Simulation summary

Formula & System & Functional & Remark & Result \\
\hline
amorphous phase of In-Ga-Zn-O with 2:1:2 cation stoichiometry & O atom (bonded to 1 Ga and 2 Zn; 3.06 Å from the defect) at interstitial H (charge -1; as a hydroxyl; nearest metals Ga at 2.3 Å, Zn at 2.4 Å, In at 2.9 Å, Zn at 3.1 Å and In at 3.3 Å) & HSE06 on r2SCAN geometries & such values missed their lab check; a learned potential made the glass; the structure isn't a minimum in HSE06; metals trap two of the electrons, and in HSE06 such forms are almost never as stable as charge +1; includes a lasting rearrangement of the glass & quadrupole coupling C_Q of ¹⁷O 4.17 MHz \\
the transition state of the gas-phase protolysis Nb(CH3O)F4 + CH3OH → Nb(CH3O)2F3 + HF & singlet path & ωB97X-D3(BJ) & - & H-F distance (forming bond) 1.07 Å; H-F Mayer bond order (forming bond) 0.62 \\